Computed values

r²SCAN predicts that Ca5GeP2 [P21/m, monoclinic] has a formation energy from the elements of -1.09 eV/atom. r²SCAN gives Sr2RhSe3F [P4/mmm] a formation energy from the elements of -1.76 eV/atom. r²SCAN predicts that Zn2Y2O5 [Pnma, orthorhombic] has a formation energy from the elements of -2.79 eV/atom. r²SCAN+U+rVV10 gives CrAuF7 [P-1, triclinic] a formation energy from the elements of -1.94 eV/atom. r²SCAN predicts that FeCo2Pt3 [Cmmm] has a formation energy from the elements of -0.23 eV/atom. r²SCAN gives FeMn2S3 [P4/nmm, tetragonal] a formation energy from the elements of -0.86 eV/atom. r²SCAN predicts that Sr3YGaN4 [P-1] (no spin) has a formation energy from the elements of -0.93 eV/atom. r²SCAN gives Ga2Mg2O5 [C2/m, monoclinic] (no spin) a formation energy from the elements of -2.46 eV/atom. r²SCAN+U+rVV10 predicts that MoCoF7 [P-3, trigonal] has a formation energy from the elements of -2.52 eV/atom. r²SCAN predicts that TaMn3N4 [P-43m, cubic] has a formation energy from the elements of -0.79 eV/atom. r²SCAN+rVV10 predicts that SnHg2Cu2O5 [R-3m, rhombohedral] has a formation energy from the elements of -0.76 eV/atom. r²SCAN gives MnN2 [P-4m2] a formation energy from the elements of 0.56 eV/atom. HSE predicts that PdCu4O5 [Cccm, orthorhombic] has a formation energy from the elements of -0.69 eV/atom. r²SCAN gives Ta24Os5Au3 [P4/mmm] a formation energy from the elements of -0.14 eV/atom. r²SCAN gives Sn6Rh2Ge [Pmmn, orthorhombic] a formation energy from the elements of -0.22 eV/atom. r²SCAN gives Tc2NdKO6 [R32, rhombohedral] a formation energy from the elements of -2.25 eV/atom.